AlSiAsS (P3m1) / r2SCAN+rVV10 / root mean square atomic displacement (Al, ∥ c, 298 K) 0.121 Å / root-mean-square displacement of aluminum perpendicular to the c axis at 298 K 0.095 Å / root mean square atomic displacement (Si, ∥ c, 298 K) 0.118 Å / root-mean-square displacement of silicon perpendicular to the c axis at 298 K 0.093 Å / root mean square atomic displacement (As, ∥ c, 298 K) 0.123 Å / root-mean-square displacement of arsenic perpendicular to the c axis at 298 K 0.091 Å
double perovskite Sr2NdBiO6 / r2SCAN meta-GGA / square root of the a-axis mean-square displacement of Bi at 298 K 0.059 Å / root-mean-square displacement of bismuth atoms along b at 298 K 0.057 Å / root mean square atomic displacement (Bi, ∥ c, 298 K) 0.058 Å / square root of the a-axis mean-square displacement of O at 298 K 0.098 Å / root-mean-square displacement of oxygen atoms along b at 298 K 0.098 Å / root mean square atomic displacement (O, ∥ c, 298 K) 0.102 Å
BaSiS3 (C2/c) / r2SCAN+rVV10 / square root of the a-axis mean-square displacement of S at 298 K 0.132 Å / root-mean-square displacement of sulfur atoms along b at 298 K 0.131 Å / root mean square atomic displacement (S, ∥ c, 298 K) 0.123 Å
AlPS4 (I222) / r2SCAN+rVV10 / square root of the a-axis mean-square displacement of S at 298 K 0.126 Å / root-mean-square displacement of sulfur atoms along b at 298 K 0.188 Å / root mean square atomic displacement (S, ∥ c, 298 K) 0.186 Å
Ca5MgS6 (C2/m) / r2SCAN meta-GGA / square root of the a-axis mean-square displacement of S at 298 K 0.087 Å / root-mean-square displacement of sulfur atoms along b at 298 K 0.087 Å / root mean square atomic displacement (S, ∥ c, 298 K) 0.088 Å
MnGeTeO6 (P-31c) / r2SCAN+U / root mean square atomic displacement (Mn, ∥ c, 298 K) 0.077 Å / root-mean-square displacement of manganese perpendicular to the c axis at 298 K 0.083 Å / root mean square atomic displacement (Ge, ∥ c, 298 K) 0.072 Å / root-mean-square displacement of germanium perpendicular to the c axis at 298 K 0.056 Å / root mean square atomic displacement (Te, ∥ c, 298 K) 0.066 Å / root-mean-square displacement of tellurium perpendicular to the c axis at 298 K 0.052 Å
Gd2Mo3O12 (C2/c) / r2SCAN meta-GGA / square root of the a-axis mean-square displacement of O at 298 K 0.106 Å / root-mean-square displacement of oxygen atoms along b at 298 K 0.107 Å / root mean square atomic displacement (O, ∥ c, 298 K) 0.111 Å
CaCrO(PO4) (C2/c) / r2SCAN+U / square root of the a-axis mean-square displacement of Ca at 298 K 0.105 Å / root-mean-square displacement of calcium atoms along b at 298 K 0.067 Å / root mean square atomic displacement (Ca, ∥ c, 298 K) 0.151 Å / square root of the a-axis mean-square displacement of Cr at 298 K 0.062 Å / root-mean-square displacement of chromium atoms along b at 298 K 0.062 Å / root mean square atomic displacement (Cr, ∥ c, 298 K) 0.057 Å
Ba2MnTe3 (Pnma) / r2SCAN+rVV10 / square root of the a-axis mean-square displacement of Ba at 298 K 0.122 Å / root-mean-square displacement of barium atoms along b at 298 K 0.110 Å / root mean square atomic displacement (Ba, ∥ c, 298 K) 0.119 Å / square root of the a-axis mean-square displacement of Mn at 298 K 0.119 Å / root-mean-square displacement of manganese atoms along b at 298 K 0.114 Å / root mean square atomic displacement (Mn, ∥ c, 298 K) 0.120 Å
SrSnIrO6 (P-31c) / r2SCAN meta-GGA / root mean square atomic displacement (Sr, ∥ c, 298 K) 0.078 Å / root-mean-square displacement of strontium perpendicular to the c axis at 298 K 0.096 Å / root mean square atomic displacement (Sn, ∥ c, 298 K) 0.091 Å / root-mean-square displacement of tin perpendicular to the c axis at 298 K 0.068 Å / root mean square atomic displacement (Ir, ∥ c, 298 K) 0.082 Å / root-mean-square displacement of iridium perpendicular to the c axis at 298 K 0.063 Å
Sr3LaMn2W2O12 (P1) / r2SCAN+U / square root of the a-axis mean-square displacement of Sr at 298 K 0.089 Å / root-mean-square displacement of strontium atoms along b at 298 K 0.092 Å / root mean square atomic displacement (Sr, ∥ c, 298 K) 0.087 Å / square root of the a-axis mean-square displacement of La at 298 K 0.082 Å / root-mean-square displacement of lanthanum atoms along b at 298 K 0.084 Å / root mean square atomic displacement (La, ∥ c, 298 K) 0.077 Å
Ba2MnAs2 (Ibam) / r2SCAN+rVV10 / square root of the a-axis mean-square displacement of Ba at 298 K 0.118 Å / root-mean-square displacement of barium atoms along b at 298 K 0.110 Å / root mean square atomic displacement (Ba, ∥ c, 298 K) 0.107 Å / square root of the a-axis mean-square displacement of Mn at 298 K 0.102 Å / root-mean-square displacement of manganese atoms along b at 298 K 0.109 Å / root mean square atomic displacement (Mn, ∥ c, 298 K) 0.103 Å